compound & symmetry & case & theory & remark & result & expt. \\
\hline
SrGd$_2$O$_4$ & Pnma & - & HSE06 with spin-orbit coupling where it matters & without spin-orbit coupling & electron effective mass 0.86 mₑ & - \\
Hf9Ti2Sn5O32 & P2 & - & r²SCAN & - & bulk modulus 195 GPa & - \\
YGe$_2$Si$_6$O & R-3m & temperature: 300 & Boltzmann equation in r2SCAN & - & r2SCAN BTE lattice thermal conductivity at 300 K, averaged over x, y and z 23.58 W m⁻¹ K⁻¹; minimum over directions of the r2SCAN lattice thermal conductivity (LTC) at 300 K 8.68 W m⁻¹ K⁻¹; maximum-to-minimum directional phonon thermal conductivity ratio at 300 K from the r²SCAN functional 3.6; mode-averaged phonon linewidth normalized by frequency at 300 K with the r2SCAN meta-GGA 0.6 %; ratio of coherence conductivity κ$_c$ to total lattice thermal conductivity κ$_L$ at 300 K (BTE with the r2SCAN functional) 1.36 % & - \\
4H-InSb & P63mc & (11-20) surface & r²SCAN & - & surface energy γ 0.42 J m-2 & - \\
AlMoO$_3$ & R3c & temperature: 300, grain: 20 & Boltzmann equation in PET-OMat, on a structure that the potential relaxed and DFT didn't & - & mean LTC at 300 K (phonon Boltzmann equation, machine-learned force field) 12.26 W m⁻¹ K⁻¹; κ$_{ph}$ at 300 K along the most thermally conductive direction, from the BTE using a machine learning potential (MLP) 12.62 W m⁻¹ K⁻¹; smallest eigenvalue of κ$_{lat}$ (ML potential, phonon BTE, T = 300 K) 12.08 W m⁻¹ K⁻¹; max-to-min anisotropy ratio of the phonon thermal conductivity at 300 K from BTE calculations with a machine-learned force field 1.04; average lattice thermal conductivity without isotope scattering at 300 K from the Boltzmann transport equation with a machine-learned interatomic potential 12.58 W m⁻¹ K⁻¹; phonon ⟨Γ/ω⟩ at 300 K (MLIP, BTE) 1.37 % & - \\
KBaTiNbO6 & Pm & - & r²SCAN & - & high-frequency dielectric constant 5.12; lowest optical phonon frequency at Γ 113 cm^-1; wavenumber of the highest vibrational mode at the Brillouin zone center with TO–LO splitting 851 cm^-1; mean polar phonon frequency 210 cm^-1 & - \\
chalcopyrite CuGaTe$_2$ & I-42d & temperature: 600, bands: hse06, carriers: electrons, doping: 19 & phonons at Γ and the response to a field (r2SCAN) & - & zero-frequency dielectric constant ε(0) given to AMSET 13.5; ħω_po 25 meV & - \\
K$_8$SnSb$_4$ & Fd-3m & temperature: 300, mass of: K, mass: 133.0 & Boltzmann equation in r2SCAN, with K's mass set to 133 & - & r2SCAN Boltzmann-transport lattice thermal conductivity κ$_{lat}$ at 300 K, averaged over x, y and z, with the mass of one element artificially changed 0.53 W m⁻¹ K⁻¹; largest eigenvalue of κ$_{lat}$ (r2SCAN, phonon BTE, T = 300 K, one element's mass altered) 0.53 W m⁻¹ K⁻¹; lowest directional κ$_L$ at 300 K (r2SCAN, phonon BTE, mass of one element altered) 0.53 W m⁻¹ K⁻¹; ratio of maximum to minimum directional lattice thermal conductivity at 300 K from the Boltzmann transport equation with r2SCAN and an altered atomic mass for one element 1.00; r2SCAN BTE isotope-pure κ$_{ph}$ at T = 300 K, averaged over directions, with one element assigned a different mass 0.53 W m⁻¹ K⁻¹; mean relative phonon linewidth at 300 K (BTE, r2SCAN, one element's mass changed) 3.70 % & - \\
Y$_2$TaIr$_2$PtSb$_3$ (101) & I-4m2 & - & r²SCAN & may be polar & surface energy γ 1.57 J m-2 & - \\
CuAgP$_4$ & P2$_1$ & temperature: 600, bands: hse06, carriers: holes, doping: 19 & r2SCAN's bands fitted to HSE06's (with spin-orbit coupling) & - & HSE06+SOC band gap of the bands used 1.46 eV & - \\
ordered CaTa$_{0.75}$Nb$_{0.25}$N$_2$ & P6$_3$/mmc & - & r²SCAN & the magnetic order is undecided & maximum atomic magnetic moment μ$_{max}$ 0.33 μB; magnetization 0.14 T; absolute spin polarisation at the Fermi level 38 %; ferromagnetic stabilization energy relative to the lowest competing magnetic order 1 meV per magnetic atom & - \\
CaInSn$_2$ (110) & P4/mmm & - & r²SCAN & - & work function Φ 3.86 eV & - \\
Co$_2$AlB$_2$ & Cmmm & - & r²SCAN & - & formation energy from the elements -0.26 eV/atom & - \\
MgSi$_{10}$C$_{10}$ & P3m1 & - & HSE & - & calculated VBM–CBM gap 1.42 eV & - \\
WTc (211) & P4$_2$/mmc & - & r²SCAN & - & surface energy γ 3.16 J m-2 & - \\
FeNbO$_4$ & Pmmn & - & r2SCAN+U, with HSE06's ε∞ & - & static ε$_r$ 128.9 & - \\
Ti$_3$GeO$_8$ & P2 & - & HSE & - & calculated minimum vertical gap between the valence and conduction bands 4.09 eV; calculated E$_g$^SOC 3.77 eV; density ρ 4.84 g/cm³; decomposition energy (negative if stable) 43 meV/atom & - \\
Y$_2$BiTe$_4$ (031) & Imma & - & r2SCAN+rVV10 & - & surface energy γ 0.47 J m-2 & - \\
InSbSe3 & C2/m & temperature: 600, bands: hse06, carriers: electrons, doping: 19 & perturbation theory (r2SCAN) & - & ε$_∞$ (AMSET input) 10.9 & - \\
Li$_2$BaSn$_2$Te$_4$ & R-3m & - & r2SCAN+rVV10 & - & density ρ 5.25 g/cm³; decomposition energy (negative if stable) 64 meV/atom; cohesive energy (E$_{coh}$) 3.41 eV/atom & - \\
Fe$_2$RuTe$_6$ & P-31m & temperature: 300 & r²SCAN & - & lattice thermal conductivity along the c axis at 300 K (BTE, r2SCAN) 11.86 W m⁻¹ K⁻¹; relative increase in r²SCAN κ$_{lat}$ at T = 300 K on removing phonon-isotope scattering 7.4 % & - \\
Cr$_2$Ti$_2$O$_7$ & P-1 & - & HSEsol & - & static ε$_r$ 18.0 & - \\
kyanite (Al$_2$SiO$_5$) & - & temperature: 300 & HSE & - & lattice thermal conductivity along the c axis at 300 K (BTE, HSE06) 23.05 W m⁻¹ K⁻¹ & thermal conductivity = 14.18 W/(m K) (kyanite, 295 K) \\
LiMg11HgAu5Al6O24 & P-1 & - & r2SCAN with independent particles and HSE06's gap, where absorption reaches 1 per μm & by direct transitions alone, 0.30 eV above the indirect gap & optical absorption edge taken at α = 1 μm⁻¹ 2.37 eV & - \\
BaLa2ZnS5 & I4/mcm & - & HSE & - & calculated minimum vertical gap between the valence and conduction bands 2.33 eV & - \\
Mg3ZnInAsSe4 & R3m & - & r²SCAN & - & magnetic moment per atom 0.00 μB/atom & - \\
ordered ScInTe$_{1.5}$Se$_{0.5}$ & R3m & - & r²SCAN & - & formation energy from the elements -1.07 eV/atom & - \\
ordered LiGa$_{1.5}$Al$_{0.5}$AsTe$_2$ & Cm & - & r2SCAN+rVV10 & - & formation energy from the elements -0.62 eV/atom & - \\
Zr$_4$TeO$_{11}$ & P-1 & - & HSE & - & formation energy from the elements -2.85 eV/atom & - \\
CuZnAlWN$_4$ & I-4 & temperature: 300 & Boltzmann equation in r2SCAN & - & avg. lattice thermal conductivity (LTC) at 300 K with the r2SCAN meta-GGA 11.3 W m⁻¹ K⁻¹; lattice contribution to the thermal conductivity along the least conducting axis at 300 K, calculated by solving the BTE with the r²SCAN functional 10.69 W m⁻¹ K⁻¹; κ$_L$,max/κ$_L$,min at 300 K (r2SCAN, BTE) 1.16; average relative linewidth ⟨Γ/ω⟩ at 300 K from the r2SCAN phonon Boltzmann equation 1.92 %; ratio of coherence conductivity κ$_c$ to total lattice thermal conductivity κ$_L$ at 300 K (BTE with the r2SCAN functional) 1.26 % & - \\
Ti$_3$B$_2$N$_2$ & R-3m & - & r²SCAN & - & density ρ 5.05 g/cm³; decomposition energy (negative if stable) 35 meV/atom; cohesive energy (E$_{coh}$) 6.70 eV/atom; density of states at the Fermi energy 0.24 per eV per atom & - \\
olivine Fe$_2$GeS$_4$ & - & - & Meep, on r2SCAN with the gap of HSE06 & - & wire-grid polarizer extinction ratio at 193 nm 36.1 dB; transmittance of the wire-grid polariser at a wavelength of 193 nm 22 % & - \\